PBEsol predicts that a single Ru adatom on Cu(111) with Co in a quarter of its top layer (remark: not checked against measurements; a lower site may have been missed; the added element's arrangement is assumed) has an exchange diffusion barrier with a surface atom of 1.226 eV.